Relaxed structures from a DFT study of F on O's site next to Ge on La's site in La2O3 (P-3m1)

They can include metastable forms and reference structures, such as a clean host or a free molecule. Learned potentials proposed many of the starting structures, and made any amorphous part.

A periodic cell (FGeLa47O71, charge +2), relaxed in HSE06:
120
Lattice="0 13.5758 0 11.757 -6.7879 0 0 -6.7879 -12.2783" pbc="T T T"
Ge 1.96 -5.634 -11.477
O 5.898 -7.944 -11.431
O 9.809 -7.93 -11.388
O 7.813 -4.548 -11.369
O 11.751 -4.49 -11.353
O 9.78 -1.156 -11.431
O 1.96 -1.138 -11.393
O 5.868 -1.142 -11.388
O 7.864 2.24 -11.369
O 3.927 2.298 -11.353
O 0.468 -4.744 -11.177
O 3.453 -4.744 -11.177
O 1.96 6.204 -11.181
La 7.835 -9.065 -10.744
La 11.747 -9.036 -10.734
La 5.826 -5.709 -10.679
La 9.788 -5.649 -10.731
La 7.843 -2.277 -10.744
La 3.931 -2.248 -10.734
La 11.75 -2.186 -10.688
La 1.96 1.141 -10.734
La 5.89 1.138 -10.731
La 9.851 1.079 -10.679
La 3.928 4.602 -10.688
O 9.938 -10.266 -9.307
O 5.739 -3.478 -9.307
O 1.96 3.582 -9.3
O 7.809 -6.791 -9.226
O 9.816 -3.377 -9.215
O 0.017 -0.076 -9.249
O 3.903 -0.076 -9.249
O 7.868 -0.003 -9.226
O 5.862 3.411 -9.215
O 4.265 -6.923 -9.075
F 1.96 -3.113 -9.131
O 11.412 -0.135 -9.075
La 1.96 5.683 -7.756
La 9.835 -7.935 -7.709
La 3.981 -4.612 -7.713
La 7.847 -4.554 -7.681
La 11.725 -4.473 -7.702
La 1.96 -1.061 -7.662
La 5.842 -1.147 -7.709
La 9.762 -1.139 -7.668
La 7.83 2.234 -7.681
La 11.697 2.176 -7.713
La 3.953 2.315 -7.702
La 5.915 5.649 -7.668
O 9.81 -5.666 -7.063
O 0.025 -2.311 -7.068
O 3.896 -2.311 -7.068
O 5.867 1.122 -7.063
O 1.96 1.207 -7.091
O 1.96 7.944 -7.126
O 5.917 -5.64 -6.961
O 7.759 -2.313 -7.045
O 9.76 1.148 -6.961
O 0.015 4.525 -7.015
O 3.906 4.525 -7.015
O 7.919 4.475 -7.045
O 9.823 -7.927 -5.28
O 3.922 -4.57 -5.255
O 11.747 -4.513 -5.253
O 1.96 -1.094 -5.255
O 5.855 -1.139 -5.28
O 3.93 2.275 -5.253
O 1.96 5.695 -5.296
O -0.001 9.006 -5.255
O 7.855 -4.53 -5.214
O 9.756 -1.141 -5.183
O 7.822 2.258 -5.214
O 5.922 5.647 -5.183
La 1.96 1.17 -4.654
La 11.755 -9.091 -4.643
La 5.89 -5.655 -4.555
La 9.8 -5.678 -4.611
La 3.923 -2.303 -4.643
La 7.793 -2.275 -4.59
La 5.877 1.11 -4.611
La 9.788 1.133 -4.555
La 7.884 4.513 -4.59
La 0.011 4.562 -4.623
La 3.91 4.562 -4.623
La 1.96 7.909 -4.603
O 5.815 -3.356 -3.069
O 0.008 0.025 -3.068
O 3.913 0.026 -3.068
O 1.96 3.411 -3.089
O 9.863 3.432 -3.069
O 1.96 10.245 -3.076
O 9.85 -3.448 -3.009
O 7.748 0.011 -3.014
O 5.828 3.34 -3.009
O 0.033 6.741 -3.033
O 3.888 6.741 -3.033
O 7.929 6.799 -3.014
La 11.71 -4.494 -1.722
La 1.96 -1.162 -1.739
La 3.967 2.294 -1.722
La 7.884 -4.55 -1.514
La 5.861 -1.126 -1.547
La 9.8 -1.14 -1.546
La 7.793 2.237 -1.514
La 11.754 2.291 -1.509
La 5.877 5.647 -1.546
La 1.96 5.658 -1.542
La 9.816 5.662 -1.547
La 3.924 9.079 -1.509
O 1.96 1.143 -0.997
O 7.842 -2.278 -0.904
O 9.797 1.134 -0.896
O 7.836 4.51 -0.904
O 1.96 7.933 -0.872
O 5.881 7.922 -0.896
O 9.901 -5.614 -0.815
O 11.743 -2.337 -0.836
O 3.82 -2.21 -0.83
O 5.777 1.174 -0.815
O 3.935 4.451 -0.836
O 0.101 11.365 -0.83

A periodic cell (FGeLa47O71), relaxed in HSE06:
120
Lattice="0 13.5758 0 11.757 -6.7879 0 0 -6.7879 -12.2783" pbc="T T T"
O 9.792 -7.96 -11.36
O 5.906 -7.938 -11.399
O 0.001 -4.518 -11.388
O 3.979 -4.49 -11.407
O 7.844 -4.493 -11.412
O 11.729 -4.415 -11.434
O 1.954 -1.102 -11.392
O 5.907 -1.14 -11.449
O 7.919 2.179 -11.443
O 3.877 2.277 -11.397
O 1.972 5.645 -11.423
La 3.925 -2.235 -10.751
La 1.918 1.175 -10.753
La 7.852 -9.114 -10.745
La 5.897 -5.673 -10.747
La 9.797 -5.665 -10.701
La 2.009 -5.646 -10.715
La 0.008 -2.261 -10.72
La 5.868 1.133 -10.716
La 9.842 1.124 -10.676
La 3.927 4.53 -10.733
La 0.029 4.573 -10.68
La 7.751 -2.294 -10.611
O 9.749 -1.163 -10.439
O 3.921 -6.783 -9.262
O 9.784 -10.234 -9.237
O 7.833 -6.787 -9.202
O 2.003 -3.395 -9.22
O 5.898 -3.335 -9.249
O 0.003 0.047 -9.227
O 3.925 0.011 -9.212
O 1.943 3.416 -9.244
O 5.894 3.357 -9.245
O 0.266 6.892 -9.176
O 9.773 -3.688 -9.06
O 7.524 0.11 -9.108
La 9.776 -1.194 -7.753
La 9.775 -7.964 -7.678
La 7.864 -4.565 -7.682
La 11.698 -4.567 -7.669
La 3.91 -4.491 -7.667
La 1.947 -1.12 -7.685
La 5.856 -1.075 -7.671
La 7.798 2.225 -7.681
La 3.892 2.274 -7.681
La 1.959 5.678 -7.697
La 5.892 5.657 -7.686
La 0.026 9.008 -7.712
O 5.84 -5.656 -7.05
O 0.001 -2.281 -7.065
O 7.821 -2.258 -7.076
O 11.745 -2.269 -7.069
O 9.797 1.056 -7.128
O 9.78 -5.746 -6.953
O 3.891 -2.238 -6.999
O 1.966 1.135 -7.01
O 3.925 4.529 -7.041
O 7.829 4.511 -7.022
O 2.007 7.924 -6.987
O 5.804 1.169 -6.943
O 7.851 -4.512 -5.276
O 7.823 2.248 -5.257
O 5.883 5.628 -5.26
O 0.009 9.022 -5.306
O 9.793 -7.977 -5.243
O 11.712 -4.56 -5.219
O 3.858 -4.47 -5.192
O 9.781 -1.231 -5.227
O 1.903 -1.13 -5.23
O 5.877 -1.115 -5.206
O 3.901 2.3 -5.187
O 1.951 5.649 -5.238
La 11.736 -9.118 -4.605
La 9.739 -5.699 -4.565
La 5.858 -5.64 -4.596
La 7.809 -2.29 -4.6
La 3.895 -2.221 -4.575
La 1.959 1.147 -4.576
La 9.8 1.076 -4.62
La 5.866 1.151 -4.566
La -0.001 4.498 -4.598
La 3.921 4.555 -4.598
La 1.936 7.909 -4.579
La 7.844 4.506 -4.543
O 5.902 -3.389 -3.068
O 3.871 0 -3.079
O 11.745 -0.026 -3.084
O 9.812 2.951 -3.118
O 1.903 3.384 -3.052
O 7.5 6.998 -3.129
O 9.796 -3.553 -2.969
O 7.864 0.002 -3.004
O 5.987 3.445 -3.023
O 3.931 6.78 -3.047
O 1.802 10.258 -3.006
O 0.099 0.06 -2.936
Ge 10.35 5.97 -1.883
La 7.864 -4.631 -1.57
La 5.916 -1.171 -1.554
La 7.903 2.189 -1.586
La 11.666 2.339 -1.565
La 1.933 5.685 -1.554
La 5.857 5.733 -1.597
La 9.794 -1.16 -1.533
La 1.986 -1.089 -1.541
La 0.045 2.273 -1.529
La 3.954 2.287 -1.542
La 3.897 9.06 -1.541
O 9.98 -6.046 -0.869
O 3.93 -2.261 -0.911
O 7.849 -2.329 -0.895
O 5.902 1.11 -0.922
O 2.018 1.165 -0.868
O 0.002 4.531 -0.869
O 3.913 4.557 -0.928
O 11.516 4.866 -0.875
O 1.904 7.955 -0.923
O 5.834 7.952 -0.861
O 9.81 1.072 -0.828
F 7.863 4.532 -0.829

A periodic cell (FGeLa47O71, charge +2), relaxed in DD-r2SCAN (22.5% exact exchange):
120
Lattice="0 13.59 0 11.7693 -6.795 0 0 -6.795 -12.2225" pbc="T T T"
O 5.901 -7.948 -11.385
Ge 1.961 -5.639 -11.422
O 9.79 -1.153 -11.385
O 9.822 -7.938 -11.338
O 7.819 -4.553 -11.323
O 11.76 -4.492 -11.305
O 1.961 -1.143 -11.335
O 5.869 -1.143 -11.338
O 7.872 2.242 -11.323
O 3.931 2.303 -11.305
O 0.476 -4.753 -11.117
O 3.446 -4.753 -11.117
O 1.961 6.22 -11.135
La 7.841 -9.073 -10.695
La 11.758 -9.048 -10.685
La 9.797 -5.655 -10.685
La 3.933 -2.253 -10.685
La 7.85 -2.278 -10.695
La 1.961 1.148 -10.682
La 5.894 1.14 -10.685
La 5.831 -5.713 -10.639
La 11.762 -2.186 -10.644
La 9.86 1.082 -10.639
La 3.93 4.609 -10.644
O 9.932 -10.271 -9.271
O 5.76 -3.476 -9.271
O 1.961 3.569 -9.267
O 7.814 -6.801 -9.194
O 9.82 -3.373 -9.185
O 0.016 -0.064 -9.212
O 3.906 -0.064 -9.212
O 7.878 -0.006 -9.194
O 5.871 3.421 -9.185
F 1.961 -3.133 -9.092
O 4.249 -6.929 -9.039
O 11.443 -0.134 -9.039
La 9.841 -7.942 -7.689
La 3.976 -4.618 -7.699
La 7.849 -4.554 -7.663
La 11.738 -4.479 -7.685
La 5.851 -1.147 -7.689
La 7.842 2.241 -7.663
La 11.715 2.177 -7.699
La 3.953 2.316 -7.685
La 1.961 5.698 -7.741
La 1.961 -1.061 -7.644
La 9.772 -1.14 -7.643
La 5.919 5.655 -7.643
O 0.024 -2.312 -7.056
O 3.898 -2.312 -7.056
O 1.961 1.207 -7.069
O 1.961 7.956 -7.098
O 9.817 -5.67 -7.047
O 7.768 -2.312 -7.022
O 5.875 1.125 -7.047
O 0.015 4.529 -6.998
O 3.907 4.529 -6.998
O 7.923 4.483 -7.022
O 5.918 -5.644 -6.946
O 9.773 1.151 -6.946
O 9.832 -7.934 -5.26
O 5.859 -1.139 -5.26
O 1.961 5.703 -5.277
O 3.925 -4.57 -5.237
O 7.86 -4.533 -5.196
O 11.758 -4.518 -5.231
O 1.961 -1.098 -5.236
O 9.768 -1.139 -5.164
O 11.766 2.225 -5.237
O 3.933 2.277 -5.231
O 7.831 2.262 -5.196
O 5.923 5.656 -5.164
La 11.766 -9.099 -4.628
La 9.807 -5.681 -4.597
La 3.925 -2.304 -4.628
La 7.804 -2.276 -4.568
La 5.884 1.114 -4.597
La 1.961 1.169 -4.636
La 7.887 4.519 -4.568
La 0.011 4.568 -4.608
La 3.911 4.568 -4.608
La 1.961 7.922 -4.583
La 5.893 -5.659 -4.538
La 9.798 1.136 -4.538
O 5.824 -3.361 -3.057
O 0.011 0.024 -3.061
O 3.911 0.024 -3.061
O 1.961 3.415 -3.08
O 9.867 3.434 -3.057
O 1.961 10.246 -3.069
O 9.851 -3.442 -3.011
O 7.761 0.01 -3.01
O 5.84 3.353 -3.01
O 0.032 6.753 -3.024
O 3.89 6.753 -3.024
O 7.93 6.805 -3.011
La 11.725 -4.499 -1.726
La 1.961 -1.157 -1.737
La 3.966 2.296 -1.726
La 5.865 -1.127 -1.555
La 9.808 -1.14 -1.554
La 5.883 5.655 -1.554
La 9.826 5.668 -1.555
La 7.887 -4.551 -1.523
La 7.804 2.244 -1.523
La 11.767 2.292 -1.516
La 1.961 5.664 -1.543
La 3.924 9.087 -1.516
O 1.961 1.15 -0.989
O 7.848 -2.277 -0.912
O 9.806 1.135 -0.904
O 7.844 4.518 -0.912
O 1.961 7.938 -0.875
O 5.886 7.93 -0.904
O 9.913 -5.616 -0.825
O 11.755 -2.343 -0.84
O 3.821 -2.211 -0.837
O 5.779 1.179 -0.825
O 3.936 4.452 -0.84
O 0.101 11.379 -0.837

A periodic cell (FGeLa47O71), relaxed in DD-r2SCAN (22.5% exact exchange):
120
Lattice="0 13.59 0 11.7693 -6.795 0 0 -6.795 -12.2225" pbc="T T T"
O 7.859 -4.49 -11.354
O 11.751 -4.415 -11.38
O 5.922 -1.138 -11.389
O 7.936 2.19 -11.386
O 1.981 5.654 -11.364
O 9.811 -7.959 -11.305
O 5.918 -7.94 -11.34
O 0.007 -4.517 -11.331
O 3.987 -4.492 -11.349
O 1.965 -1.099 -11.334
O 3.893 2.284 -11.339
La 7.869 -9.114 -10.689
La 5.91 -5.672 -10.688
La 2.016 -5.648 -10.662
La 0.016 -2.256 -10.663
La 3.936 -2.233 -10.693
La 5.884 1.139 -10.661
La 1.931 1.18 -10.697
La 3.94 4.538 -10.675
La 9.816 -5.663 -10.649
La 7.775 -2.286 -10.556
La 9.858 1.125 -10.619
La 0.029 4.584 -10.625
O 9.766 -1.158 -10.428
O 9.802 -10.229 -9.187
O 3.93 -6.784 -9.214
O 7.852 -6.789 -9.165
O 2.01 -3.393 -9.178
O 5.9 -3.344 -9.194
O 3.938 0.017 -9.169
O 0.013 0.052 -9.185
O 1.956 3.417 -9.19
O 5.908 3.368 -9.196
O 7.568 0.105 -9.072
O 0.249 6.893 -9.136
O 9.797 -3.658 -9.03
La 9.795 -7.963 -7.655
La 7.878 -4.561 -7.65
La 9.796 -1.186 -7.723
La 1.958 -1.115 -7.651
La 1.971 5.687 -7.66
La 5.908 5.664 -7.651
La 0.034 9.029 -7.68
La 11.726 -4.562 -7.636
La 3.924 -4.492 -7.64
La 5.87 -1.075 -7.634
La 7.818 2.24 -7.645
La 3.907 2.28 -7.647
O 9.816 1.068 -7.095
O 5.857 -5.659 -7.022
O 0.011 -2.275 -7.035
O 7.838 -2.255 -7.046
O 11.767 -2.265 -7.034
O 3.903 -2.234 -6.968
O 1.977 1.141 -6.976
O 3.936 4.538 -7.007
O 7.848 4.526 -6.99
O 2.014 7.936 -6.961
O 9.799 -5.737 -6.932
O 5.824 1.172 -6.915
O 0.018 9.042 -5.275
O 9.815 -7.973 -5.23
O 11.734 -4.56 -5.186
O 3.87 -4.471 -5.166
O 7.867 -4.511 -5.247
O 9.8 -1.225 -5.203
O 1.914 -1.126 -5.195
O 5.891 -1.114 -5.172
O 3.917 2.304 -5.154
O 7.838 2.262 -5.225
O 5.899 5.636 -5.227
O 1.961 5.661 -5.202
La 11.749 -9.117 -4.573
La 5.871 -5.642 -4.572
La 7.83 -2.286 -4.569
La 9.818 1.085 -4.597
La 0.005 4.508 -4.569
La 3.935 4.564 -4.564
La 9.758 -5.702 -4.537
La 3.905 -2.222 -4.544
La 1.97 1.152 -4.546
La 5.886 1.156 -4.535
La 7.874 4.527 -4.504
La 1.946 7.926 -4.549
O 3.888 0.005 -3.054
O 11.758 -0.009 -3.063
O 9.828 2.978 -3.112
O 7.526 7 -3.121
O 9.816 -3.536 -2.959
O 5.915 -3.398 -3.048
O 7.881 0.008 -2.998
O 1.92 3.392 -3.033
O 5.997 3.453 -2.996
O 3.944 6.797 -3.032
O 1.827 10.27 -2.99
O 0.097 0.059 -2.923
Ge 10.373 5.984 -1.874
La 7.88 -4.629 -1.564
La 5.928 -1.165 -1.551
La 7.916 2.205 -1.578
La 11.688 2.345 -1.561
La 1.946 5.697 -1.55
La 5.875 5.739 -1.589
La 9.813 -1.152 -1.533
La 1.998 -1.088 -1.536
La 0.053 2.283 -1.524
La 3.967 2.294 -1.541
La 3.912 9.074 -1.542
O 10.004 -6.055 -0.874
O 3.943 -2.258 -0.907
O 7.865 -2.324 -0.896
O 5.918 1.117 -0.919
O 2.024 1.169 -0.868
O 0.011 4.542 -0.869
O 3.926 4.568 -0.925
O 11.53 4.888 -0.879
O 1.916 7.969 -0.922
O 5.853 7.964 -0.858
O 9.827 1.084 -0.828
F 7.878 4.542 -0.824

A periodic cell (FGeLa47O71, charge +2), relaxed in r2SCAN:
120
Lattice="0 13.632 0 11.8057 -6.816 0 0 -6.816 -12.2535" pbc="T T T"
O 5.918 -7.973 -11.414
O 9.851 -7.962 -11.368
Ge 1.967 -5.657 -11.439
O 7.844 -4.567 -11.354
O 9.822 -1.157 -11.414
O 1.967 -1.147 -11.363
O 5.889 -1.146 -11.368
O 7.896 2.249 -11.354
O 11.796 -4.507 -11.335
O 3.944 2.309 -11.335
O 1.967 6.231 -11.15
O 0.47 -4.763 -11.135
O 3.464 -4.763 -11.135
La 7.866 -9.102 -10.721
La 11.794 -9.075 -10.71
La 5.852 -5.73 -10.664
La 9.827 -5.673 -10.711
La 3.946 -2.259 -10.71
La 7.874 -2.286 -10.721
La 11.797 -2.195 -10.67
La 5.913 1.143 -10.711
La 9.888 1.086 -10.664
La 1.967 1.152 -10.706
La 3.943 4.621 -10.67
O 9.957 -10.3 -9.295
O 5.783 -3.484 -9.295
O 1.967 3.575 -9.292
O 7.836 -6.821 -9.219
O 9.85 -3.383 -9.209
O 0.015 -0.065 -9.236
O 3.919 -0.065 -9.236
O 7.904 -0.005 -9.219
O 5.889 3.433 -9.209
O 4.264 -6.95 -9.059
F 1.967 -3.147 -9.111
O 11.476 -0.133 -9.059
La 1.967 5.715 -7.766
La 9.871 -7.966 -7.71
La 3.987 -4.632 -7.725
La 7.873 -4.566 -7.685
La 11.774 -4.493 -7.706
La 5.869 -1.15 -7.71
La 1.967 -1.065 -7.665
La 9.803 -1.143 -7.664
La 7.867 2.25 -7.685
La 11.753 2.184 -7.725
La 3.966 2.323 -7.706
La 5.937 5.673 -7.664
O 9.846 -5.687 -7.065
O 0.023 -2.32 -7.074
O 3.911 -2.32 -7.074
O 5.894 1.129 -7.065
O 1.967 1.21 -7.088
O 1.967 7.979 -7.119
O 5.937 -5.66 -6.964
O 7.792 -2.318 -7.038
O 9.803 1.156 -6.964
O 0.016 4.542 -7.017
O 3.918 4.542 -7.016
O 7.948 4.498 -7.038
O 9.864 -7.958 -5.273
O 3.936 -4.586 -5.254
O 5.876 -1.142 -5.273
O 11.804 2.23 -5.254
O 1.967 5.72 -5.293
O 7.884 -4.546 -5.209
O 11.794 -4.532 -5.245
O 1.967 -1.101 -5.25
O 9.799 -1.142 -5.175
O 3.945 2.284 -5.245
O 7.856 2.27 -5.209
O 5.941 5.674 -5.175
La 11.803 -9.129 -4.638
La 9.837 -5.698 -4.607
La 3.937 -2.313 -4.638
La 7.827 -2.282 -4.578
La 5.903 1.118 -4.607
La 1.967 1.173 -4.647
La 7.912 4.534 -4.578
La 0.012 4.582 -4.618
La 3.922 4.582 -4.618
La 1.967 7.945 -4.594
La 5.91 -5.675 -4.549
La 9.83 1.141 -4.549
O 5.84 -3.371 -3.069
O 0.012 0.025 -3.067
O 3.922 0.025 -3.067
O 1.967 3.425 -3.088
O 9.9 3.445 -3.069
O 1.967 10.275 -3.078
O 9.882 -3.453 -3.016
O 7.782 0.011 -3.018
O 5.858 3.363 -3.016
O 0.035 6.774 -3.032
O 3.899 6.774 -3.032
O 7.958 6.827 -3.018
La 11.762 -4.513 -1.73
La 1.967 -1.16 -1.743
La 3.977 2.303 -1.73
La 5.882 -1.13 -1.561
La 9.839 -1.145 -1.561
La 5.901 5.671 -1.561
La 9.858 5.686 -1.561
La 7.913 -4.566 -1.531
La 7.827 2.25 -1.531
La 11.804 2.299 -1.523
La 1.967 5.682 -1.549
La 3.936 9.115 -1.523
O 1.967 1.153 -0.989
O 7.871 -2.284 -0.915
O 9.836 1.139 -0.909
O 7.869 4.532 -0.915
O 1.967 7.963 -0.876
O 5.904 7.955 -0.909
O 9.943 -5.634 -0.827
O 11.791 -2.349 -0.842
O 3.833 -2.218 -0.84
O 5.797 1.182 -0.827
O 3.948 4.467 -0.842
O 0.101 11.414 -0.84

A periodic cell (FGeLa47O71), relaxed in r2SCAN:
120
Lattice="0 13.632 0 11.8057 -6.816 0 0 -6.816 -12.2535" pbc="T T T"
O 5.936 -7.963 -11.368
O 0.008 -4.53 -11.358
O 3.997 -4.507 -11.379
O 7.884 -4.505 -11.383
O 11.788 -4.432 -11.405
O 1.972 -1.103 -11.363
O 5.94 -1.141 -11.418
O 7.958 2.198 -11.412
O 3.905 2.29 -11.369
O 1.987 5.671 -11.392
O 9.841 -7.983 -11.335
La 7.893 -9.141 -10.713
La 2.021 -5.666 -10.687
La 5.927 -5.689 -10.712
La 9.847 -5.682 -10.675
La 0.016 -2.263 -10.688
La 3.949 -2.241 -10.718
La 5.902 1.143 -10.687
La 1.938 1.183 -10.721
La 0.03 4.596 -10.651
La 3.952 4.552 -10.7
La 7.8 -2.294 -10.584
La 9.887 1.13 -10.645
O 9.796 -1.162 -10.471
O 9.832 -10.256 -9.208
O 3.942 -6.805 -9.238
O 7.877 -6.811 -9.187
O 2.017 -3.403 -9.2
O 5.917 -3.356 -9.22
O 3.952 0.017 -9.192
O 0.011 0.051 -9.208
O 1.966 3.425 -9.212
O 5.926 3.379 -9.219
O 0.247 6.913 -9.157
O 7.594 0.105 -9.092
O 9.827 -3.666 -9.049
La 9.826 -7.989 -7.674
La 7.903 -4.575 -7.672
La 11.762 -4.575 -7.658
La 3.937 -4.506 -7.661
La 9.827 -1.189 -7.741
La 1.965 -1.119 -7.672
La 5.889 -1.078 -7.656
La 7.842 2.247 -7.666
La 3.918 2.288 -7.668
La 1.977 5.705 -7.681
La 5.926 5.682 -7.672
La 0.034 9.057 -7.7
O 0.012 -2.282 -7.05
O 7.862 -2.262 -7.063
O 11.805 -2.272 -7.052
O 9.846 1.072 -7.112
O 5.877 -5.676 -7.039
O 3.917 -2.241 -6.986
O 1.982 1.144 -6.994
O 7.872 4.539 -7.006
O 3.949 4.553 -7.025
O 2.02 7.961 -6.979
O 9.83 -5.756 -6.948
O 5.842 1.176 -6.933
O 7.893 -4.525 -5.26
O 0.019 9.069 -5.288
O 9.845 -7.998 -5.236
O 11.771 -4.572 -5.201
O 3.884 -4.486 -5.18
O 9.831 -1.227 -5.22
O 1.922 -1.13 -5.21
O 5.91 -1.116 -5.185
O 3.929 2.312 -5.168
O 7.862 2.268 -5.237
O 1.967 5.679 -5.215
O 5.916 5.654 -5.24
La 11.789 -9.144 -4.582
La 5.891 -5.659 -4.581
La 7.855 -2.294 -4.578
La 3.919 -2.229 -4.553
La 9.849 1.089 -4.606
La 1.975 1.155 -4.556
La 0.005 4.523 -4.579
La 3.947 4.578 -4.574
La 1.952 7.951 -4.559
La 9.79 -5.718 -4.547
La 5.903 1.16 -4.545
La 7.895 4.539 -4.515
O 5.934 -3.408 -3.057
O 3.9 0.005 -3.064
O 11.792 -0.01 -3.072
O 9.859 2.994 -3.12
O 7.556 7.018 -3.129
O 9.846 -3.543 -2.968
O 7.908 0.008 -3.003
O 1.926 3.404 -3.041
O 6.016 3.464 -3.005
O 3.958 6.818 -3.038
O 1.834 10.3 -2.999
O 0.098 0.059 -2.942
Ge 10.392 5.995 -1.875
La 7.905 -4.642 -1.568
La 5.946 -1.168 -1.556
La 7.94 2.211 -1.583
La 11.726 2.352 -1.565
La 1.952 5.714 -1.556
La 5.893 5.756 -1.594
La 9.843 -1.156 -1.54
La 2.002 -1.093 -1.541
La 0.05 2.289 -1.529
La 3.977 2.3 -1.548
La 3.924 9.101 -1.548
O 10.024 -6.062 -0.873
O 3.955 -2.265 -0.91
O 7.888 -2.332 -0.898
O 5.936 1.121 -0.921
O 2.028 1.172 -0.871
O 0.011 4.555 -0.871
O 3.939 4.581 -0.927
O 11.571 4.888 -0.878
O 1.921 7.993 -0.924
O 5.872 7.988 -0.862
O 9.858 1.088 -0.831
F 7.911 4.561 -0.832
